Simulation summary

r2SCAN meta-GGA gives Cu3Ag [P4/nmm] a computed band gap of 0.00 eV. HSE06 hybrid DFT predicts that ZrBr2 [P63/mmc] has a computed band gap of 1.11 eV. HSE06 hybrid DFT gives SiTe (silicon monotelluride) [Cmc2₁, orthorhombic] a computed band gap of 0.99 eV. Experimentally, SiTe (amorphous) has an optical gap of 1.24 eV (mobility edge to mobility edge transition, pump-probe reflectivity). HSE06 hybrid DFT predicts that Na₂CaTi₃W₃FeCo₅As₉ [P31m, trigonal] has a computed band gap of 0.99 eV. HSE06 hybrid DFT gives Hg3Cd5As4Br4 [P2/m] a computed band gap of 1.58 eV. r2SCAN meta-GGA gives Na₃Au₅S₄ [Ccc2, orthorhombic] a computed band gap of 2.53 eV. HSE06 hybrid DFT predicts that AlSiSe [R3̄m, rhombohedral] has a computed band gap of 1.76 eV. r2SCAN meta-GGA predicts that ZnAlGeN₃ [C222, orthorhombic] has a computed band gap of 2.49 eV. DD-r2SCANH with spin-orbit coupling predicts that Cd₂GaF₇ [Pnma, orthorhombic] has a computed band gap of 8.77 eV. HSE06 hybrid DFT gives TiGeO4 [P21/c] a computed band gap of 3.22 eV. PBE0 predicts that calcium-ferrite-type CaGa2O4 [Pnma] has a computed band gap of 5.82 eV. r2SCANh gives BaGa₂O₄ (barium gallate) [Pna2₁, orthorhombic] a computed band gap of 4.62 eV. HSEsol predicts that MgZn₄Te₅ [I4̄, tetragonal] has a computed band gap of 2.42 eV. HSE06 hybrid DFT predicts that VMoTe₂Cl₂ [P3m1, trigonal] has a computed band gap of 1.51 eV. HSE06 hybrid DFT gives CsTlIn₂O₄ [I4̄, tetragonal] a computed band gap of 3.54 eV. HSE06 hybrid DFT predicts that BaMgPt2O6 [Cmcm] has a computed band gap of 3.85 eV. DFT (PBEsol) predicts that LiNiH₃ [Pm3̄m, cubic] has a computed band gap of 0.00 eV. DD-RSH-CAM with spin-orbit coupling gives BaTeF₆ [P2₁, monoclinic] a computed band gap of 8.43 eV. HSE06 hybrid DFT gives In₃O₃(BO₃) [P6₃/m, hexagonal] a computed band gap of 3.49 eV. r2SCAN meta-GGA predicts that HfZrC [C2/m, monoclinic] has a computed band gap of 0.00 eV. r2SCAN+rVV10 gives YThSbAs [R3m, rhombohedral] a computed band gap of 0.00 eV. r2SCAN meta-GGA predicts that RuS (ruthenium monosulfide) [P6₃/mmc, hexagonal] has a computed band gap of 0.00 eV. HSE06+D3 predicts that MoSe2 [P63/mmc] has a computed band gap of 1.12 eV. Measurements on it find a band gap of 1.1 eV (indirect). TASK gives Ba2SnWO6 [R-3] a computed band gap of 1.60 eV. r2SCAN meta-GGA predicts that Ta₉Fe₂₁Al₁₀ [P4/m, tetragonal] has a computed band gap of 0.00 eV. HSE06 hybrid DFT gives Cu₃Au₃Ta₂Te₈ [R3m, rhombohedral] a computed band gap of 1.65 eV. DFT (PBEsol) gives CuNb₃O₈ [P1̄, triclinic] a computed band gap of 0.65 eV. Measurements on CuNb3O8 (P21/c) find a band gap of 1.3 eV (300 K). evGW0 predicts that GaAl4P5 [Cmc21] has a computed band gap of 2.91 eV. r2SCAN meta-GGA predicts that BaLaGaO₄ [P2₁2₁2₁, orthorhombic] has a computed band gap of 4.73 eV. r2SCAN+rVV10 gives InGeSiP [Pmn2₁, orthorhombic] a computed band gap of 0.84 eV. r2SCAN+U predicts that Ni(ClO₃)₂ (nickel chlorate) [Pa3̄, cubic] has a computed band gap of 3.94 eV. HSE06 hybrid DFT predicts that Pd₂PtP₄S₂ [P2₁/c, monoclinic] has a computed band gap of 1.65 eV.